Computed values

We ran r2SCAN on AgCd3Zr3F20 in P63/m, No. 176 and found that its net magnetic moment μ is 0.00 μB/atom.